Calculations on Sc3In2N5 [I4/mmm] with DFT (PBEsol) yield a hole mass (harmonic mean over directions) of 0.526 m_e.
With r2SCAN+D4, we obtain for wurtzite aluminium nitride [#186] (at 6 gigapascals) a hole mass (harmonic mean over directions) of 0.695 m_e.
With DFT (r2SCAN), we obtain for monoclinic ordered Ge0.25Si0.75O2 [#12] a hole mass (harmonic mean over directions) of 1.265 m_e.
Calculations on hexagonal TiSiC2 [#186] with DFT (PBE) (remark: doubtful) yield a hole mass (harmonic mean over directions) of 1.598 m_e.
With r2SCAN+SOC, we obtain for monoclinic Hg2ZnTe3 [#5] (under uniaxial strain of +0.5% in the [100] direction) a hole mass (harmonic mean over directions) of 0.501 m_e.
With DFT (PBE), we obtain for macedonite (lead(II) titanate) (under uniaxial strain of +1.5% in the [001] direction) (remark: doubtful: it relaxed to a cell whose proportions differ from the given one's by over 8%) a hole mass (harmonic mean over directions) of 0.602 m_e, an energy relative to the unstrained cell of 0.275 meV/atom and a uniaxial stress, positive in tension of 0.414 GPa.
With DFT (r2SCAN), we obtain for tetragonal zirconium(IV) oxide [#137] (remark: doubtful: two programs disagree under PBEsol) a hole mass (harmonic mean over directions) of 1.520 m_e.
With DFT (r2SCAN), we obtain for tetragonal silicon(IV) oxide [#139] ((001) biaxial strain, ε = +0.5%) (remark: doubtful) a hole mass (harmonic mean over directions) of 1.736 m_e.